1. BeCu2GeS4 [I-4]: HSE12s calculated minimum direct band gap 2.749 eV, median optical excitation energy 7.098 eV